CaNi2Pt3 intermetallic (No. 191) was studied in r2SCAN + SOC, where its mL(Ni) with spins along the c direction equals 0.019 μB and its orbital moment of Ni for a-axis magnetisation equals 0.016 μB.
Within r2SCAN, the 193Ir Mössbauer effect in Fe7Ir intermetallic (No. 139) is found to have an Ir quadrupole splitting of -0.04 mm/s, a Vzz(Ir) of -0.29 ×10²¹ V/m² and a ηQ(Ir) of 0.00.
The 193Ir Mössbauer spectrum of La2Ir2In3 (C2/m) was studied in r2SCAN, where its Ir quadrupole splitting equals 2.97 mm/s, its Vzz(Ir) equals 19.2 ×10²¹ V/m² and its ηQ(Ir) equals 0.01.
Within r2SCAN, SrCaCr2O8 (I-4m2) (at 300 K) is found to have a lattice contribution to the thermal conductivity parallel to a of 2.6 W/(m·K), a b-axis lattice thermal conductivity of 2.6 W/(m·K) and a phonon thermal conductivity parallel to c of 3.9 W/(m·K).
The C_O defect in Ti3O3N2 (No. 63) (equilibrated with the material's decomposition phases, lattice site 4c (0, 0.75, 0.25)) was studied in r2SCAN with HSE06 band edges (remark: further charges may be stable), where its ΔEf(q = +4) with the Fermi energy at the VBM equals -3.19 eV.
Pt(111)/1L-BiOCl was studied in r2SCAN+rVV10 with HSE06 band edges (remark: this method failed a lab check: a barrier's change between two contacts, against spectra), where its n-type SBH equals 0.441 eV.
Within r2SCAN, Li2SeO4·H2O (P21) is found to have an rms displacement u_rms of Li along [100] at T = 298 K of 0.139 Å, a root mean square displacement (RMSD) of Li along the crystallographic b axis at 298 K of 0.127 Å, a u_rms of Li along c at 298 K of 0.127 Å, an rms displacement u_rms of H along [100] at T = 298 K of 0.205 Å, a root mean square displacement (RMSD) of H along the crystallographic b axis at 298 K of 0.266 Å and a u_rms of H along c at 298 K of 0.213 Å.
lanthanum rhodium iridium oxide (LaRhIrO6) (No. 163) was studied in r2SCAN + SOC, where its mL(Ir) with spins along the c direction equals 0.044 μB, its mL(O) with spins along the c direction equals 0.017 μB, its orbital magnetic moment of iridium with spins along [1 −1 0] equals 0.089 μB and its orbital magnetic moment of oxygen with spins along [1 −1 0] equals 0.017 μB.
Within r2SCAN+rVV10, rubidium cerium mercury telluride (RbCeHgTe3) (No. 63) is found to have a ηQ(Rb) of 0.23, a Vzz(Hg) of -13.9 ×10²¹ V/m² and a ηQ(Hg) of 0.43.
thulium tritelluride (No. 63) was studied in r2SCAN+rVV10, where its fraction of daylight transmitted by a 10-nm-thick film equals 56 %.
The 193Ir Mössbauer effect in Ti2IrPdGa2 intermetallic (No. 187) was studied in r2SCAN, where its ηQ(Ir) equals 0.00.
The 197Au Mössbauer effect in Fe2Ni6Au intermetallic (No. 12) was studied in r2SCAN, where its Au quadrupole splitting equals 0.71 mm/s, its Vzz(Au) equals 5.97 ×10²¹ V/m² and its ηQ(Au) equals 0.86.
Within r2SCAN, hafnium iridium arsenide (Hf4IrAs) (No. 124) is found to have a Vzz(Ir) of -20.9 ×10²¹ V/m² and a ηQ(Ir) of 0.00.
Within r2SCAN, IrThBC (No. 129) is found to have a Vzz(Ir) of 48.0 ×10²¹ V/m² and a ηQ(Ir) of 0.00.
Within r2SCAN+rVV10 shifted to the HSE06 gap, C14H13IN2O3 (P-1) is found to have a νd of 8.0.
chromium germanium telluride (No. 148) was studied in r2SCAN + SOC, where its mL(Cr) with spins along the c direction equals 0.003 μB, its mL(Te) with spins along the c direction equals 0.006 μB and its orbital moment of Te for a-axis magnetisation equals 0.014 μB.
Within r2SCAN, the 193Ir Mössbauer effect in cobalt iridium germanide (CoIr2Ge4) (No. 12) is found to have an Ir quadrupole splitting of 2.84 mm/s, a Vzz(Ir) of 18.1 ×10²¹ V/m² and a ηQ(Ir) of 0.32.
The 197Au Mössbauer effect in Rh2AuIn2 intermetallic (No. 127) was studied in r2SCAN, where its Au quadrupole splitting equals 1.70 mm/s, its Vzz(Au) equals 16.0 ×10²¹ V/m² and its ηQ(Au) equals 0.00.
silver gold fluoride (Ag5AuF8) (No. 82) was studied in r2SCAN, where its rms vibrational amplitude of silver along a single axis at T = 298 K equals 0.174 Å, its rms vibrational amplitude of gold along a single axis at T = 298 K equals 0.126 Å and its rms vibrational amplitude of fluorine along a single axis at T = 298 K equals 0.168 Å.
TaSe4Cl6 (No. 2) was studied in HSE06, where its computed band gap equals 1.11 eV.
RbAuS2O8 (No. 2) (300 K) was studied in r2SCAN, where its lattice thermal diffusivity (D_lat) equals 0.69 mm²/s and its anharmonic phonon line width in % of frequency (heat-capacity-weighted average) equals 2.7.
Within r2SCAN, the 193Ir Mössbauer spectrum of La6IrSn2 (P-62m) is found to have an Ir quadrupole splitting of 2.77 mm/s, a Vzz(Ir) of 18.0 ×10²¹ V/m² and a ηQ(Ir) of 0.07.
Cu on La's site in amorphous La2O3 (mean over sites) was studied in HSE06 (remark: this method missed its lab check; a learned potential made the glass; only 1 of 4 sites gave a value), where its ε_vert(-1→0) − E_VBM equals -0.11 eV and its vertical (Franck–Condon) -1 → 0 transition level below the CBM equals 5.03 eV.
Within r2SCAN + SOC, TiFe2Pd9 (P4/mmm) is found to have a mL(Fe) with spins along the c direction of 0.067 μB and an orbital moment of Fe for a-axis magnetisation of 0.064 μB.